Q: What does DFT (PBEsol) give for In substituting for Mg in CaMg2Bi2 (P-3m1) (1 in 12)?
A: The ΔE_sub is 1.2 eV.

Q: What does DFT (PBEsol) give for a Mg substitutional on Ca (Mg_Ca) in cubic perovskite CaNiH₃ (1 of 8 replaced) (remark: doubtful)?
A: The ΔE_sub is 1.4 eV.

Task: estimate the DFT (PBEsol) result for an Au substitutional on Pd (Au_Pd) in Pd1 Pt1 Si2 (#11) (-3% biaxial strain in the (010) plane (indexed on the ordered cell), 1 in 8).
Answer: ΔE_sub 1.7 eV

Task: estimate the DFT (LDA) result for a P substitutional on O (P_O) (4-fold site) in Na2 O3 Si1 (#36) (1 of 18 replaced).
Answer: ΔE_sub 7.7 eV

Q: What does DFT (PBEsol) give for a B substitutional on C (B_C) in Al1 C1 Ti3 (#166) (1 of 7 replaced)?
A: The ΔE_sub is 1.2 eV.

Q: What does PET-OMat-S (machine-learned potential) give for a Fe substitutional on Cr (Fe_Cr) in Cr1 Mo2 N4 Nb1 (#187) (1 of 4 replaced)?
A: The ΔE_sub is 1.5 eV.

Q: What does DFT (LDA) give for a Mg substitutional on Si (Mg_Si) (site 3 of 5) in ordered Sn₀.₃₇₅Si₀.₆₂₅ (#156) (1 of 20 replaced)?
A: The ΔE_sub is 1.2 eV.

Task: estimate the rVV10 result for a Sb substitutional on Sn (Sb_Sn) in Cd1 Se1 Sn1 Te1 (#160) (1 of 7 replaced) (remark: doubtful).
Answer: ΔE_sub 0.6 eV

Task: estimate the optB88-vdW result for a Mg substitutional on Sb (Mg_Sb) (site 1 of 3) in Bi1 Sb3 Se6 (#8) (1 of 9 replaced) (remark: doubtful: it includes the strain energy of another functional's geometry).
Answer: ΔE_sub -1.7 eV

Q: What does SevenNet-0 (machine-learned potential) give for a Nb substitutional on W (Nb_W) in C2 Si1 W1 (#186) (1 of 8 replaced)?
A: The ΔE_sub is -1.2 eV.

Q: What does DFT (PBE) give for a Cu substitutional on Ag (Cu_Ag) in Ag1 In1 (#187) (1 of 18 replaced)?
A: The ΔE_sub is 0.3 eV.

Q: What does DFT (PBEsol) give for an Au substitutional on Cd (Au_Cd) in alpha-CdIn₂Se₄ (1 of 4 replaced)?
A: The ΔE_sub is 2.0 eV.

Task: estimate the DFT (LDA) result for an In substitutional on Sn (In_Sn) (site 2 of 2) in S1 Se5 Sn2 Zr1 (#156) (1 of 8 replaced) (remark: doubtful: it includes the strain energy of another functional's geometry).
Answer: ΔE_sub 0.3 eV

Task: estimate the MACE-MPA-0 (machine-learned potential) result for an O substitutional on N (O_N) (site 1 of 3) in ordered Hf₀.₂Zr₀.₈N (#12) (1 of 15 replaced).
Answer: ΔE_sub -1.6 eV

Task: estimate the DFT (PBEsol) result for a Ni substitutional on Ir (Ni_Ir) in cubic Laves phase SrIr₂ (1 of 16 replaced) (remark: doubtful: it includes the strain energy of another functional's geometry).
Answer: ΔE_sub 0.1 eV

Q: What does RPBE give for a Pb substitutional on In (Pb_In) in 2H-AgInO₂ (1 of 8 replaced) (remark: doubtful: it includes the strain energy of another functional's geometry)?
A: The ΔE_sub is 1.7 eV.

Task: estimate the DFT (r2SCAN) result for a N substitutional on B (N_B) in perovskite-type LaRh₃B (1 of 8 replaced).
Answer: ΔE_sub 1.7 eV

Q: What does SevenNet-0 (machine-learned potential) give for a W substitutional on Mo (W_Mo) in C15 ZrMo₂ (#227) (1 of 16 replaced)?
A: The ΔE_sub is 0.0 eV.

Q: What does DFT (PBE) give for a Pb substitutional on Ag (Pb_Ag) in Ag1 F2 H1 (#166) (1 of 8 replaced) (remark: doubtful: it includes the strain energy of another functional's geometry)?
A: The ΔE_sub is -1.2 eV.

Q: What does rSCAN give for a Sr substitutional on Ba (Sr_Ba) in Ba1 H2 (#225) (1 of 16 replaced) (remark: doubtful: it includes the strain energy of another functional's geometry)?
A: The ΔE_sub is -0.1 eV.

Task: estimate the MACE-MPA-0+D3(BJ) (machine-learned potential) result for a Br substitutional on I (Br_I) (next to 3 Mn) in I4 Mn1 Pb1 (#166) (1 of 16 replaced).
Answer: ΔE_sub -0.3 eV

Task: estimate the DFT (r2SCAN) result for a Ta substitutional on Hf (Ta_Hf) in C14 HfAl₂ (#194) (1 of 12 replaced).
Answer: ΔE_sub 0.7 eV

Q: What does DFT (LDA) give for O substituting for N in CaN2 (I4/mmm) (1 in 16) (remark: doubtful: it includes the strain energy of another functional's geometry)?
A: The ΔE_sub is -1.4 eV.

Task: estimate the PET-OMat-S+D3(BJ) (machine-learned potential) result for a Pb substitutional on In (Pb_In) in 2H-CuInO₂ (#194) (1 of 8 replaced).
Answer: ΔE_sub 2.1 eV

Task: estimate the DFT (r2SCAN) result for a Ge substitutional on Si (Ge_Si) (next to 4 Mo, 2 Si and 4 W) in Mo3 Si3 W2 (#15) (1 of 12 replaced).
Answer: ΔE_sub 1.1 eV

Task: estimate the PET-OMAD-S (machine-learned potential) result for a Cd substitutional on Mg (Cd_Mg) in Mg4 O8 Si1 Sn1 (#216) (1 of 8 replaced).
Answer: ΔE_sub 4.0 eV

Q: What does PW91 give for a P substitutional on C (P_C) (next to 1 Nb and 3 Si) in C3 Nb1 Si2 (#156) (1 of 12 replaced) (remark: doubtful: it includes the strain energy of another functional's geometry)?
A: The ΔE_sub is -0.1 eV.

Q: What does DFT (PBEsol) give for a P substitutional on Se (P_Se) (site 2 of 3) in Hg2 Mg2 Se3 Te1 (#160) (1 of 12 replaced)?
A: The ΔE_sub is 1.6 eV.

Q: What does DFT (PBEsol) give for a Hf substitutional on Ti (Hf_Ti) in B4 Cr1 Ti1 (#191) (1 of 4 replaced)?
A: The ΔE_sub is 0.5 eV.

Q: What does DFT (PBE) give for an Al substitutional on Cd (Al_Cd) (site 5 of 6) in Cd3 S2 Se1 (#156) (1 of 18 replaced)?
A: The ΔE_sub is 0.2 eV.

Q: What does PET-MAD-S 1.6 (machine-learned potential) give for a Se substitutional on As (Se_As) (next to 1 B) in Al2 As3 B1 (#156) (1 of 12 replaced)?
A: The ΔE_sub is -0.4 eV.

Q: What does MACE-MPA-0 (machine-learned potential) give for a Cl substitutional on O (Cl_O) in Na1 O2 Tl1 (#166) (1 of 14 replaced)?
A: The ΔE_sub is 0.7 eV.